the Σ57 (445)[1-10] symmetric tilt grain boundary in fcc Al | DFT (r2SCAN) (remark: not checked against measurements) | ideal fracture energy referenced to plain, relaxed crystal surfaces 1.50 J/m2 | perfect-crystal cleavage energy for the planes of the boundary 1.96 J/m2
Σ7 (321)[-111] symmetric tilt grain boundary in fcc Ag | DFT (r2SCAN) (remark: not checked against measurements) | ideal fracture energy referenced to plain, relaxed crystal surfaces 1.62 J/m2 | perfect-crystal cleavage energy for the planes of the boundary 2.16 J/m2